crystal	space group	system	functional	average nearest-neighbour interatomic distance [Å]	minimum first-shell coordination distance d_min of Nb [Å]	largest Nb–ligand distance in the first coordination shell [Å]
Gd3NbO7	C2221, No. 20	+1.5% shear strain between [010] and [100]	GGA-PBEsol	2.100	1.907	2.051